r²SCAN run on Au2 Mn1 Pd3 (Cmmm, orthorhombic) finished: modulus of the gold nuclear quadrupole coupling e²Qq/h = 71.1 MHz, highest NQR transition frequency for Au = 37.2 MHz